DFT results

| crystal | symmetry | case | method | result |
|---|---|---|---|---|
| Mg12TcAs5N18 | Cm | - | r2SCANh | total magnetic moment per atom 0.00 μ_B/atom |
| LiCaYMgS4 | P2/m | - | r2SCAN+rVV10 | ΔH_f -2.10 eV atom⁻¹ |
| Na2Mg2NiGa4Al18Ti2O41 | R3m | - | r2SCAN meta-GGA | total magnetic moment per atom 0.00 μ_B/atom |
| CsTiS2 | Immm | - | r2SCAN meta-GGA | volume 32.8 Å³/atom |
| KTlZrF8 | C2/c | - | HSE06 hybrid DFT | calculated band gap 5.39 eV |
| Ca2ThO3 | P63/mmc | - | r2SCAN meta-GGA | ΔH_f -2.99 eV atom⁻¹ |
| Ba2HgSe2 | P4/nmm | - | r2SCAN+rVV10 | modulus of elasticity in shear 15 GPa; E 40 GPa |
| AgAlBr4 | I-4 | - | r2SCAN+rVV10 | total magnetic moment per atom 0.00 μ_B/atom |
| Zr5CuHg4 | P4/n | - | r2SCAN meta-GGA | total magnetic moment per atom 0.00 μ_B/atom |
| (1 0 0) tau7-Fe2Al3Si3 surface | - | non-spin-polarized | r2SCAN meta-GGA | E_surf 1.61 J m⁻² |
| Be2GeSiN4 | Pc | - | r2SCAN meta-GGA | volume 8.8 Å³/atom |
| La3Ge5 | P-62c | - | r2SCAN meta-GGA | resistivity–mean free path product 40.9 10⁻¹⁶ Ω m²; ρλ along the best axis 30.2 10⁻¹⁶ Ω m²; resistivity times electron mean free path along the axis where the product is largest 137.8 10⁻¹⁶ Ω m²; transport spin polarisation P_t (negative for minority spin) 0.00 % |
| β-silver(I) iodide | P63mc | - | r2SCAN+rVV10 | total magnetic moment per atom 0.00 μ_B/atom |
| NbAlB | Cmcm | - | r2SCAN meta-GGA | total magnetic moment per atom 0.00 μ_B/atom |
| Mg8Hg3NbTe12 | P1 | - | r2SCAN+rVV10 | bulk elastic modulus 39 GPa |
| (0001) cobalt monogermanide surface | P-62m | - | RPBE | RPBE-calculated hydrogen adsorption energy ΔE_H* -0.70 eV; RPBE-calculated sulfur adsorption energy ΔE_S* -1.78 eV; difference in energy of adsorption (H minus S) at the GGA-RPBE level 1.08 eV |